HfCuPb [Pnma] (+2% biaxial strain in the (100) plane, other dimensions held) was studied in PBEsol, where its density of states N(E) averaged over approximately EF ± 0.4 eV equals 0.540 states/eV per atom, its total energy per atom referenced to zero strain equals 9.811 meV/atom and its average in-plane stress (σxx + σyy)/2 (tensile > 0) equals 4.088 GPa. Ni₄PdCoPt₂Si₄ [Amm2] was studied in optB86b-vdW, where its density of states N(E) averaged over approximately EF ± 0.4 eV equals 0.361 states/eV per atom. Within r2SCAN, Ga₂Sr₃Se₆ [I4/mmm] is found to have a density of states N(E) averaged over approximately EF ± 0.4 eV of 0.193 states/eV per atom. ordered HfS₁.₂Te₀.₈ [P3m1] was studied in rev-vdW-DF2, where its density of states N(E) averaged over approximately EF ± 0.4 eV equals 0.272 states/eV per atom.